| Formula | Theory | Remark | Result |
|---|---|---|---|
| Al(C2H5)2(EtCp) adsorbed on Al-terminated NiAl(100) | rev-vdW-DF2 | an adsorbate's ring lies on the surface, and has nearly left its metal; some starts fell apart, so it may be short-lived | adsorption zero-point energy difference, adsorbed minus free state -0.11 eV; q_Bader(ads) -2.89 e; work function change upon adsorption at one adsorbate per 1.49 nm² -0.07 eV; largest harmonic frequency of the adsorbed species 3000 cm^-1 |
| CH3CH2CH2CH3(ads) on Ir(100) | rev-vdW-DF2 | - | adsorption zero-point energy difference, adsorbed minus free state -0.07 eV; q_Bader(ads) 0.08 e; work function change upon adsorption at one adsorbate per 1.19 nm² -0.62 eV; largest harmonic frequency of the adsorbed species 3020 cm^-1 |
| CH3F(ads) on HfN(100) with Hf/N termination | rev-vdW-DF2 | - | adsorption zero-point energy difference, adsorbed minus free state 0.03 eV; q_Bader(ads) -0.07 e; work function change upon adsorption at one adsorbate per 1.03 nm² -0.45 eV; largest harmonic frequency of the adsorbed species 3064 cm^-1 |